DFT results

compound	system	method	remark	result
solid Al(C5H15N2Si)3 (C5H15N2Si has SMILES CN(C)[N-][Si](C)(C)C)	molecular crystal, space group P-1, 4 formula units per primitive cell, hypothetical packing copied from the In analogue	PBE0-D4//rev-vdW-DF2	the same calculation in rev-vdW-DF2 missed its lab check on differences between like compounds	electronic sublimation energy (no vibrational corrections) 109.2 kJ/mol; sublimation enthalpy at 298 K, estimated as the static lattice energy magnitude minus 2RT 104.3 kJ/mol; van der Waals (D4) contribution to the static-lattice sublimation energy 128.8 kJ/mol
sublimation Au3(C5HF6N2)3(s) → Au3(C5HF6N2)3(g) (C5HF6N2 has SMILES FC(F)(F)c1cc(C(F)(F)F)[n-]n1)	molecular crystal, space group P-1, 2 formula units per primitive cell	rev-vdW-DF2	this method missed its lab check on differences between like compounds; this functional's sublimation energies depend on the pseudopotentials	electronic sublimation energy (no vibrational corrections) 163.3 kJ/mol; sublimation enthalpy at 298 K, estimated as the static lattice energy magnitude minus 2RT 158.4 kJ/mol; energy required to separate the crystal into isolated molecules frozen at their crystal geometry 174.8 kJ/mol; negative of the monomer deformation energy in the crystal (−E_def) -11.5 kJ/mol